Simulation summary

tetragonal C3 Ge1 Pb4 (P-4m2) / r2SCAN meta-GGA (remark: doubtful) / density of states N(E) averaged over approximately E_F ± 0.2 eV: 0.157 states/eV per atom
rock-salt HfN (Fm-3m) / DFT (PBEsol) / density of states N(E) averaged over approximately E_F ± 0.2 eV: 0.308 states/eV per atom / mean magnitude of the group velocity on the Fermi surface: 10.81 10⁵ m/s
orthorhombic Fe3 Ni3 Si2 (Pmmm) / DFT (PBE) / density of states N(E) averaged over approximately E_F ± 0.2 eV: 0.645 states/eV per atom / spin polarisation in the vicinity of the Fermi level: -53.11 % / largest atomic spin magnetic moment: 2.118 μ_B
orthorhombic Ir1 Nb1 Pt1 W1 (Pmm2), same cell size and shape as WMoIrPt / rSCAN / density of states N(E) averaged over approximately E_F ± 0.2 eV: 0.641 states/eV per atom / mean magnitude of the group velocity on the Fermi surface: 4.693 10⁵ m/s
rhombohedral C1 Si1 Ta2 (R-3m) / DFT (PBE) / density of states N(E) averaged over approximately E_F ± 0.2 eV: 0.644 states/eV per atom / mean magnitude of the group velocity on the Fermi surface: 5.172 10⁵ m/s
tetragonal O6 Pb2 Ti1 V1 (P4/mmm) / DFT (PBEsol) / density of states N(E) averaged over approximately E_F ± 0.2 eV: 0.249 states/eV per atom / spin polarisation in the vicinity of the Fermi level: 57.12 % / largest atomic spin magnetic moment: 0.582 μ_B
Ta3Si5 (P4/mmm), at 5 GPa / r2SCAN meta-GGA / density of states N(E) averaged over approximately E_F ± 0.2 eV: 0.722 states/eV per atom
orthorhombic Co1 Fe1 Ni1 Pd1 (Pmmm), under uniaxial strain of -3% in the [100] direction / PBE+D2 / density of states N(E) averaged over approximately E_F ± 0.2 eV: 0.688 states/eV per atom / spin polarisation in the vicinity of the Fermi level: -58.99 % / largest atomic spin magnetic moment: 2.886 μ_B
rhombohedral In1 Li1 (R-3m) / DFT (PBEsol) / density of states N(E) averaged over approximately E_F ± 0.2 eV: 0.456 states/eV per atom / mean magnitude of the group velocity on the Fermi surface: 9.258 10⁵ m/s
orthorhombic Al1 Ni2 Sb1 (Pmn2_1) / DFT (PBE) / density of states N(E) averaged over approximately E_F ± 0.2 eV: 0.366 states/eV per atom
tetragonal ordered Ba0.5Ca0.5MnBi2 (P4mm), ε_biax = +2% in the (100) plane, all other strains zero / DFT (PBEsol) (remark: not the ground state; doubtful) / density of states N(E) averaged over approximately E_F ± 0.2 eV: 0.690 states/eV per atom
orthorhombic N3 Nb2 Ta1 (Immm), at p = 2 GPa / r2SCAN meta-GGA / density of states N(E) averaged over approximately E_F ± 0.2 eV: 0.440 states/eV per atom
CsCl-type NiGa / DFT (PBEsol) / density of states N(E) averaged over approximately E_F ± 0.2 eV: 0.425 states/eV per atom / mean magnitude of the group velocity on the Fermi surface: 7.037 10⁵ m/s / G_VRH: 48.50 GPa / VRH-averaged elastic modulus E: 133.3 GPa / elastic modulus C11: 198.8 GPa / elastic modulus C12: 165.5 GPa
trigonal Ga2 Ge2 Te5 (P-3m1), biaxial ε_∥ = +3%, (0001) plane / DFT-LDA (remark: doubtful) / density of states N(E) averaged over approximately E_F ± 0.2 eV: 0.369 states/eV per atom
ZrNbO4 (P-4m2), +1.5% biaxial strain in the (001) plane / optB88-vdW (remark: doubtful: the average over energy may be far from the value at the Fermi level itself, and can even change the other way) / density of states N(E) averaged over approximately E_F ± 0.2 eV: 0.667 states/eV per atom
Nb, at p = 2 GPa / DFT (PBE) / density of states N(E) averaged over approximately E_F ± 0.2 eV: 1.451 states/eV per atom / mean magnitude of the group velocity on the Fermi surface: 5.830 10⁵ m/s
trigonal Re1 S1 Se1 (P-3m1) / r²SCAN+rVV10 / density of states N(E) averaged over approximately E_F ± 0.2 eV: 0.793 states/eV per atom
orthorhombic B1 Fe1 Ni1 (Fmmm) / DFT (PBE) / density of states N(E) averaged over approximately E_F ± 0.2 eV: 0.790 states/eV per atom / spin polarisation in the vicinity of the Fermi level: -15.85 % / largest atomic spin magnetic moment: 1.841 μ_B
cubic Cu1 In1 (Pm-3m) / revTPSS / density of states N(E) averaged over approximately E_F ± 0.2 eV: 0.405 states/eV per atom / mean magnitude of the group velocity on the Fermi surface: 10.55 10⁵ m/s
orthorhombic Mo1 Sb2 (Pnnm), ε_biax = +1.6% in the (001) plane, all other strains zero / DFT (PBE) / density of states N(E) averaged over approximately E_F ± 0.2 eV: 0.905 states/eV per atom
hexagonal C1 N1 Ta2 (P-6m2), under uniaxial strain of +2.4% in the [0001] direction / DFT (PBEsol) / density of states N(E) averaged over approximately E_F ± 0.2 eV: 0.541 states/eV per atom / mean magnitude of the group velocity on the Fermi surface: 3.773 10⁵ m/s
CaF2-type CoSi2, at p = 10 GPa / LDA (VWN) / density of states N(E) averaged over approximately E_F ± 0.2 eV: 0.321 states/eV per atom / mean magnitude of the group velocity on the Fermi surface: 7.814 10⁵ m/s
tetragonal C1 N1 Ti4 (I-4m2) / DFT (PBEsol) / density of states N(E) averaged over approximately E_F ± 0.2 eV: 0.524 states/eV per atom
trigonal As1 Ga3 N1 P1 (P3m1) / TPSS / density of states N(E) averaged over approximately E_F ± 0.2 eV: 0.079 states/eV per atom
HfTaC2 (P4/mmm), on the lattice of TiTaC2 / WC / density of states N(E) averaged over approximately E_F ± 0.2 eV: 0.251 states/eV per atom / mean magnitude of the group velocity on the Fermi surface: 8.158 10⁵ m/s
tetragonal Al5 Cu3 Pt2 (P4/mmm), biaxial ε_∥ = +1.5%, (001) plane / revPBE (remark: doubtful) / density of states N(E) averaged over approximately E_F ± 0.2 eV: 0.322 states/eV per atom
tetragonal ordered Ni3Ge0.5Si0.5 (P4/mmm), ε_biax = -3.6% in the (001) plane, all other strains zero / DFT (PBEsol) (remark: doubtful) / density of states N(E) averaged over approximately E_F ± 0.2 eV: 0.413 states/eV per atom / energy difference ΔE with respect to the unstrained lattice: 49.10 meV/atom
rhombohedral Al4 As3 (R-3m) / DFT (PBE) / density of states N(E) averaged over approximately E_F ± 0.2 eV: 0.298 states/eV per atom
cubic Ag1 Nb1 (Pm-3m) / DFT (PBEsol) / density of states N(E) averaged over approximately E_F ± 0.2 eV: 0.875 states/eV per atom / mean magnitude of the group velocity on the Fermi surface: 3.650 10⁵ m/s / energy relative to the Pmma phase: 279.8 meV/atom
BC8 Ge / PW91 / density of states N(E) averaged over approximately E_F ± 0.2 eV: 0.198 states/eV per atom
hexagonal Ga2 La1 (P6/mmm) / DFT-LDA / density of states N(E) averaged over approximately E_F ± 0.2 eV: 0.564 states/eV per atom / mean magnitude of the group velocity on the Fermi surface: 4.438 10⁵ m/s
MoSiC2 (R3m) / revTPSS / density of states N(E) averaged over approximately E_F ± 0.2 eV: 0.383 states/eV per atom / mean magnitude of the group velocity on the Fermi surface: 3.078 10⁵ m/s